Simulation summary

r2SCAN run on YPd₆Ge (space group P4/mmm) finished: wavelength (dip in reflectance) = 430 nm, reflectance (dip in reflectance) = 54 %
r2SCAN run on MnRh₅In₄ (space group P4/mmm) finished: absorption of a small sphere in water (400 to 700 nm) = 19 μm²/μm³, absorption of a small sphere in water (700 to 1350 nm) = 5.7 μm²/μm³